## tetragonal Ba₂AlNbO₆ (barium aluminum niobium oxide) in P4/mmm
hybrid DFT (HSE06) results
formation energy: -2.98 eV per atom